Q: What does ωB97M-V/SMD//B3LYP-D4 with no outer waters give for the water-solvated [CrO₂(C₄H₅O₆)(OH)] complex (tetrahedral, singlet, ligand bound by 1 alcohol O, protonated at alcohol O and carboxyl O ×2; ligand, in any protonation state: L-tartrate)?
A: The WBI(Cr–O_alcohol) is 0.81, the WBI(Cr–O_oxo) is 1.80 and the bond order between chromium and coordinated OH⁻ from Wiberg analysis is 0.86.